Computed values

crystal	space group	system	theory	remark	result
Si–Ge bond scission in aqueous Si(GeH₃)(OH)₂-GeH₃, a molecular model of SiGe, by H2O with the aid of HF	-	reactants plus 3 explicit H2O, etchant conc. 1 M, direct non-adduct route	ωB97M-V/SMD//B3LYP-D4	this method missed its lab check; in ωB97M-V/SMD it lies below a neighboring minimum, so is no barrier from that side	Gibbs energy of the second transition state relative to the separated reactants (2 H transfers, 25 °C) 70.5 kJ/mol
atomic Br adsorbed on Ir(111), with a quarter layer of O in fcc hollows (2×2)	-	areal density of adsorbates: 0.98 nm⁻²	rev-vdW-DF2	not checked against measurements	adsorption energy (negative if bound) -2.67 eV; adsorption energy (against half a free Br2 molecule) -1.43 eV
gas-phase dissociation GeH2(tBu) → GeH2 + tBu	-	-	B2GP-PLYP-D3(BJ)//ωB97X-D3(BJ)	not checked against measurements	bond dissociation energy at 0 K 1.87 eV
one K atom on free-standing monolayer 1H-WS2 with two S vacancies, one in each face and as close as they can be	-	at the transition state for passing through	r²SCAN+rVV10	-	deformation energy of the sheet 5.92 eV
amorphous Si₄₄N₆₂H₂₆ (a model of SiN:H at 20 at.% H concentration)	-	one Ne atom	r²SCAN on r²SCAN+rVV10 geometries	not checked against measurements; the glass is a bond-switching model	solution energy at the lowest site (from the free gas, negative if bound, median over 5 cells) 0.05 eV
α-quartz SiO2	P3221	C on Si's site next to interstitial Na, charge 0, C1 symmetry	DFT-r2SCAN	-	bond length C-O (the shortest at the defect) 1.325 Å; net spin moment 1 μB
β-Si3N4(0001) with 6.0 OH and 6.0 NH per nm²	-	inhibitor layer of trimethoxy(propyl)silane (bound by Si(nPr)(OMe)3 + H* → SiC5H13O2* + CH4O), 1.50 nm² cell	rev-vdW-DF2//r²SCAN+rVV10	r2SCAN+rVV10 missed its lab check on layers' densities and losses; the slab has a lower form; this layer may not form	reaction energy per added molecule (from 0 to 0.7 per nm²) -0.72 eV; reaction energy per added molecule (from 0.7 to 1.3 per nm²) -0.71 eV; reaction energy per added molecule (from 1.3 to 2 per nm²) -0.68 eV; reaction energy per added molecule (from 2 to 2.7 per nm²) 0.31 eV
InGaZnO₄ in the amorphous state	-	In atom (bonded to 6 O; to 5 O without the defect; 3.36 Å from the defect) at an O vacancy (charge +2; the missing O was bonded to 1 In, 1 Ga and 1 Zn; nearest metals Zn at 2.0 Å, Ga at 2.3 Å, In at 2.5 Å, Ga at 3.1 Å and Ga at 3.3 Å)	DFT-r2SCAN	such values missed their lab check, which had only other elements; a learned potential made the glass	quadrupole coupling C_Q of ¹¹⁵In 124 MHz; field-gradient asymmetry η 0.78
amorphous TiO₂ with 4.1×10¹⁴ OH/cm²	-	trichloro(cyclopentadienyl)hafnium adsorbed, A = 1.46 nm² per cell	ωB97M-V//r²SCAN+rVV10	not checked against measurements; one patch of a glass that a learned potential made	molecular adsorption energy (negative if bound) -1.93 eV
orthorhombic Hf0.5Zr0.5O2 between W(001) electrodes with 6.0 more O per nm²	-	Zr atom (bonded to 6 O at 2.02 to 2.16 Å; 3.4 Å from the defect's centre; 3.0 Å into the orthorhombic Hf0.5Zr0.5O2 from the electrode's outer plane that the polarization points towards) at Cl on O's site (1.5 Å into the orthorhombic Hf0.5Zr0.5O2 from the electrode's outer plane that the polarization points towards) in a stack	r²SCAN ΔSCF	atoms' shifts narrowly missed their lab check; one small model of the interface; the stack has a lower, rebuilt form; includes a wider rearrangement of the stack; a final state screened by an electron from the metal, up to 1 eV under the poorly screened one; the oxide's binding energies are probably too high	difference of the Zr 3d binding energy from that of gaseous ZrF4 (the solid's counted from the Fermi level, and the gas's from the vacuum level) -9.55 eV
(1̄11)-oriented monoclinic HfO₂ after surface hydroxylation (2.3 × 10¹⁴ terminal and 2.3 × 10¹⁴ bridging OH groups/cm²)	-	O atom (in ClMoO2; bonded to Mo, and to Hf of the surface; one of 2 alike) of the adsorbed product of the step O-H* + MoO2Cl2 → O-MoO2Cl* + HCl, adsorbed at an areal density of 0.76/nm²	HSE06 ΔSCF on r²SCAN+rVV10 geometries	its lab check passed, but had no case like this; the product may have lower forms	core-level O 1s binding energy (from the vacuum level of the adsorbate-free surface, calibrated to one measured line) 536.03 eV; core-level O 1s binding-energy shift (relative to the substrate's own line) 0.83 eV
germanium	-	interstitial Li (Liᵢ), charge state +1, free-carrier scattering neglected, defect concentration 1 × 10²⁰ cm⁻³, T = 300 K, RTA	r²SCAN + T-matrix and Boltzmann transport	this method missed its lab check on dopants that give free carriers	phonon frequency (below which 50% of the heat is carried) 1.4 THz; phonon mean free path (below which 50% of the heat is carried) 450 nm
clean Mo(110) vs. amorphous SiO₂ with 4.1 OH/nm²	-	initial uptake of tricarbonyl(trimethylenemethane)ruthenium after the inhibitor butylphosphonic acid (100 Pa; a layer with a one-molecule gap in each cell wherever it stays), 10 Pa precursor partial pressure	transition-state theory on rev-vdW-DF2//r²SCAN+rVV10 (no better than guessing on published processes)	this method missed its lab check on sticking probabilities; first steps on ideal surfaces, not a film's selectivity; one patch of a glass that a learned potential made; the reference surface relaxed to a lower form; the slab has a lower form; this approach missed its lab check on selectivity; uptake on Mo(110) may be too low; uptake on SiO2 may be too high	log10 of the uptake rate on Mo(110) over that on SiO2 (150 °C) -46.8; log10 of the uptake rate on Mo(110) over that on SiO2 (250 °C) -38.1
tetragonal (P42/nmc) Hf0.5Zr0.5O2 with Be on 3.12% of the cation sites and compensating vacancies on 1.56% of the O sites	-	clamped to the polar phase's (111) plane at -2% biaxial strain, in its own lowest orientation, one quasi-random Zr16Hf15BeO63 cell	r²SCAN+rVV10	the tetragonal cell is distorted, and is tetragonal only on average	volume per cation site 33.35 Å³; mean in-plane stress (positive if tensile) -1.2 GPa
molybdenum	Im3̄m	interstitial B (Bᵢ) diffusion	RPBE + harmonic transition-state theory on rescaled r²SCAN geometries and vibrations	the same calculation in r2SCAN missed its lab check on diffusivities	log10 of the diffusivity in m²/s (100 °C) -22.6; log10 of the diffusivity in m²/s (400 °C) -15.5; log10 of the diffusivity in m²/s (800 °C) -12.2; activation energy of diffusion (Arrhenius slope at 400 °C) 1.19 eV; log10 of the diffusion prefactor D0 in m²/s (400 °C) -6.6
crystalline GaAs (F-43m) containing 6.25 Se_As impurities per hundred As sites (1.4×10²¹ cm⁻³)	-	periodically repeated neutral dopants, lattice constants fixed at the undoped r2SCAN values, no SOC	HSE06 on r²SCAN geometries	this method missed its lab check; the Fermi level is uncertain; the sampled k-points may miss some valleys	Fermi level above the valence band edge 2.142 eV; rise of the absorption edge 0.899 eV
gaseous SiH3(NiPr2)⁺	-	doublet, cation of: (diisopropylamino)silane (DIPAS)	ωB97X-D3(BJ)	-	zero-point energy 6.038 eV
gas-phase reaction Co2(CO)8 → Co2(CO)7 + CO	-	-	r²SCAN+rVV10//PBE0-D3(BJ)	not checked against measurements; a ground state's spin is unsure	reaction enthalpy at 298 K 124.0 kJ/mol
H diffusion into the Ru(0001) surface	-	the most weakly bound atom of an adsorbed layer of 10.5 H atoms/nm² (6 per cell), with the others left on the surface, from its most stable site on the surface to that up to 2.15 Å deep, no tunneling	BEEF-vdW + harmonic transition-state theory on rescaled rev-vdW-DF2 geometries and vibrations	not checked against measurements; metastable, as a structure with another adatom moved lies lower; rough, as the saddle is mainly a motion of other atoms; the saddle leads to a state with another adatom moved	log10 of the rate constant in s⁻¹ (200 °C) 4.0; log10 of the rate constant in s⁻¹ (300 °C) 5.6; log10 of the rate constant in s⁻¹ (400 °C) 6.7
gaseous Pt(MeCp)Me	-	name: methyl(methylcyclopentadienyl)platinum	ωB97M-V//ωB97X-D3(BJ)	a ground state's spin is unsure	change in the cation's energy on relaxing from the neutral's geometry -0.70 eV; change in the anion's energy on relaxing from the neutral's geometry (the anion is rearranged) -0.47 eV
ditantalum silicide	I4/mcm	single-crystalline, (001) top surface, in-plane current with I ⟂ [100], specularity parameter p = 0 at all surfaces	r²SCAN + a Boltzmann size-effect model	not checked against measurements; its bulk resistivity comes from a calculation that missed its lab check	thin-film resistivity at 295 K (5 nm thick) 64.5 μΩ cm; thin-film resistivity at 295 K (10 nm thick) 53.3 μΩ cm; thin-film resistivity at 295 K (20 nm thick) 47.8 μΩ cm
vacuum-separated Hf₀.₅Zr₀.₅O₂ (001) slab containing 6 cation planes and constructed from the tetragonal structure (space group P42/nmc)	-	indexed using lattice parameters 3.6, 3.6 and 5.2 Å, Hf planes alternating with Zr planes, 2 O-to-NH exchange(s) per 26 Å² on each of the two surfaces	one-shot HSE06 on r²SCAN+rVV10 orbitals and geometries	not checked against measurements; it may have no barrier to the lower form; sensitive to the arrangement of H; only metastable; the k-mesh can miss a band edge	electron affinity (from the bulk band edge, mean of both faces) 1.08 eV
AlH3(N(CH3)3) adsorbed on Co(0001)	-	-	r²SCAN+rVV10//rev-vdW-DF2	the same calculation in rev-vdW-DF2 missed its lab check	adsorption energy (negative if bound) -3.05 eV; formation energy (against Al(s), CH4(g), NH3(g) and H2(g)) -0.12 eV
dissociative electron ionisation of an isolated CHFBrI molecule giving neutral CFBrI, H⁺ and 2 outgoing electrons	-	-	r²SCAN-D4//ωB97X-D3(BJ)	-	thermochemical threshold energy at 0 K 17.41 eV